Simulation summary

NbRu2Al in Fm-3m; SG4; density of states within about 0.4 eV of the Fermi level: 0.124 states/eV per atom
S7SeTaW3 in Pm; HSE06+D3(BJ); density of states within about 0.4 eV of the Fermi level: 0.183 states/eV per atom
Ba2Sb4Sn2Sr in C2/m; DFT-PBEsol; density of states within about 0.4 eV of the Fermi level: 0.373 states/eV per atom
CdMgSTe in P4/mmm; DFT-PBEsol; density of states within about 0.4 eV of the Fermi level: 0.133 states/eV per atom
CuGe2P3 in Imm2, neutral Cu vacancy, 30-atom cell; DFT (LDA); density of states within about 0.4 eV of the Fermi level: 0.129 states/eV per atom
Ag2Pd5Ta in Fmmm; DFT-HSE06; density of states within about 0.4 eV of the Fermi level: 0.324 states/eV per atom
CaGa2Pd4Y in P-6m2, neutral Y on the Ga site, 32-atom cell; vdW-DF3-opt1; density of states within about 0.4 eV of the Fermi level: 0.501 states/eV per atom
Au3PtY4 in Pmm2, neutral Y vacancy (next to 5 Au and 2 Pt), 32-atom cell; r2SCAN+D3(BJ)+SOC; density of states within about 0.4 eV of the Fermi level: 0.605 states/eV per atom
Al6CaPd4 in P-6m2, neutral Al vacancy (12-fold site), 33-atom cell; HSEsol; density of states within about 0.4 eV of the Fermi level: 0.318 states/eV per atom
Nb6RhW in Pm-3; WC; density of states within about 0.4 eV of the Fermi level: 1.032 states/eV per atom
Cr3Si in Pm-3n, Co on the Cr site, 1 in 24; revTPSS; density of states within about 0.4 eV of the Fermi level: 0.766 states/eV per atom
LaNb2Al4 in I4/mmm, neutral Nb vacancy, 28-atom cell; r2SCAN+SOC; density of states within about 0.4 eV of the Fermi level: 0.635 states/eV per atom